First-principles data

According to PBEsol ΔSCF on r2SCAN geometries, the Pt interstitial in alpha-Al2O3 in R-3c, no. 167 (charge +4, atom: Pt with 6 O at 1.98 Å and 2 Al at 2.37 Å, part of the defect) (remark: such values missed their lab check, which had only other elements; metastable, as the same atoms form a lower defect) has a core-level Pt 4f binding-energy shift (relative to Pt on Al's site at charge +1) of 2.10 eV.